Computed values

Compound & Symmetry & Case & Theory & Density of electronic states g(E) within roughly 0.4 eV on either side of the Fermi level [states/eV per atom] & Total spin magnetic moment of the cell [μB] & Highest spin magnetic moment among all atomic sites [μB] \\
\hline
ScHfMn$_4$ & F$\bar{4}$3m & vanadium substitutional on Mn, 1 out of 16 & DFT (PBEsol) & 1.165 & 4.976 & 0.524 \\